Co2Si(001) on top of K3OI(100)
functional: r²SCAN+rVV10 with HSE06 band edges
remark: this method failed a lab check: a barrier's change between two metals on one substrate
Φ_Bn: -0.14 eV
Φ_Bp: 2.50 eV

Ag(111) deposited on Ba2TiO4(10-1)
functional: r²SCAN+rVV10
remark: this method failed a lab check: work of separation
ideal work of separation: 0.80 J/m2

amorphous Si0.9Sn0.1O2/GaN interface
functional: r2SCAN
remark: a learned potential made the glass
gate dielectric density: 2.541 g/cm^3
gate dielectric optical permittivity ε_opt: 2.222

Ta3AlC2(0001) deposited on ZnSe(111)A
functional: r²SCAN+rVV10
shortest film–substrate distance: 2.58 Å
interface dipole (ID): 1.52 eV

amorphous Nb0.6P0.4O2.5/4H-SiC interface
functional: r²SCAN with hybrid band edges
remark: a learned potential made the glass; this method failed a lab check: barrier for electrons
conduction band offset (Nb0.6P0.4O2.5 relative to 4H-SiC): 0.625 eV

HfN(100) deposited on Sr4As2O(001)
functional: r²SCAN+rVV10
remark: this method failed a lab check: work of separation
ideal work of separation: 0.83 J/m2

Pmmn Ag3Sn(100) on P6/mmm Li3N(11-20)
functional: r²SCAN+rVV10
shortest film–substrate distance: 2.19 Å
interface dipole (ID): 1.55 eV

PtTe2/1L PbI2 junction
functional: r²SCAN+rVV10
unrelaxed work of adhesion: 0.190 J/m2
out-of-plane spacing between the 2D layer and the electrode: 3.696 Å
WF of the contact: 4.379 eV
vacuum level shift on adding the 2D layer: -0.083 eV

Au(111)–Na2O(111) interface
functional: r²SCAN+rVV10
vertical distance across the interface: 2.81 Å

F-43m InAs(110) on Ia-3 Dy2O3(110)
functional: r²SCAN+rVV10
ideal work of separation: 0.67 J/m2
shortest film–substrate distance: 2.18 Å
interface dipole (ID): 1.70 eV

Cu3Al(021) deposited on hexagonal Si3N4(10-10)
functional: r²SCAN+rVV10
remark: this method failed a lab check: work of separation
ideal work of separation: 2.10 J/m2

GaP(100) deposited on SrMoO4(001)
functional: r²SCAN+rVV10
ideal work of separation: 0.87 J/m2
shortest film–substrate distance: 2.07 Å
interface dipole (ID): 1.31 eV

InGaZnO4(11-20) on a BaTe3(100) substrate
functional: r²SCAN+rVV10 with HSE06 band edges
valence band offset of InGaZnO4 with respect to BaTe3: -2.05 eV
conduction band offset of InGaZnO4 with respect to BaTe3: -0.45 eV

Pd7Se2(001) on top of Ge(110)
functional: r²SCAN+rVV10 with HSE06 band edges
remark: this method failed a lab check: a barrier's change between two metals on one substrate
Φ_Bn: 0.71 eV
Φ_Bp: -0.04 eV

Al substituting for Si at the NiSi(212)/Si(001) interface, 1.69×10¹⁴ per cm²
functional: r2SCAN
remark: a nearly equal site gives another shift; an idealized interface; this method failed its lab check
change in n-type Schottky barrier height (doped − undoped): 0.05 eV

As substituting for Ge or Si at the CoSi2(001)/Si0.5Ge0.5(001) interface, 1.62×10¹⁴ per cm²
functional: r2SCAN
remark: a nearly equal site gives another shift; an idealized interface; this method failed its lab check
change in n-type Schottky barrier height (doped − undoped): -0.22 eV

TaSi2(10-10) on top of InGaP2(100) [zincblende (110)]
functional: r²SCAN+rVV10 with HSE06 band edges
remark: this method failed a lab check: a barrier's change between two metals on one substrate
Φ_Bn: 0.98 eV
Φ_Bp: 0.80 eV

ScNiGa2 on GaN(10-10)
functional: r2SCAN
interfacial energy σ: -0.69 J/m2

Zr3GeO8(001) on a polar orthorhombic ZrO2(100) substrate
functional: r²SCAN+rVV10 with HSE06 band edges
valence band offset of Zr3GeO8 with respect to ZrO2: -0.33 eV
conduction band offset of Zr3GeO8 with respect to ZrO2: -0.11 eV

I-42d CuBS2(101) on P2/c InNbO4(010)
functional: r²SCAN+rVV10 with HSE06 band edges
valence band offset of CuBS2 with respect to InNbO4: 2.73 eV
conduction band offset of CuBS2 with respect to InNbO4: 0.60 eV

CdTe(110) deposited on Y2Si2O7(010)
functional: r²SCAN+rVV10
ideal work of separation: 0.64 J/m2
shortest film–substrate distance: 2.27 Å
interface dipole (ID): 2.07 eV

interface between largely disordered Zr3Cu and amorphous ZrO2, with 4.5 interfacial O atoms per nm²
functional: r2SCAN
remark: a learned potential made the glass
metal work function after separation from the dielectric: 3.803 eV

CeO2(111) deposited on Rb2S3(110)
functional: r²SCAN+rVV10
ideal work of separation: 0.39 J/m2
shortest film–substrate distance: 2.64 Å
interface dipole (ID): 1.06 eV

P42/nmc HfO2(001) on Pnma SrRuO3(101)
functional: r²SCAN+rVV10
remark: this method missed its lab check
out-of-plane static dielectric constant of the film material (bulk value): 16.9
optical permittivity ε_opt of the film material (bulk crystal, along the film normal): 4.48